When Mg2Pd5Ag2Au3 (space group No. 12) is calculated with MS-PBEl (remark: doubtful: it includes the strain energy of another functional's geometry), the alloy formation enthalpy from the C2/m parent compounds Mg2Pd5Au5 and Mg2Pd5Ag5 is -13.66 meV/atom.

When Mg2Pd5Ag4Au (space group Cm) is calculated with MS-PBEl (remark: doubtful: it includes the strain energy of another functional's geometry), the alloy formation enthalpy from the C2/m parent compounds Mg2Pd5Au5 and Mg2Pd5Ag5 is -4.718 meV/atom.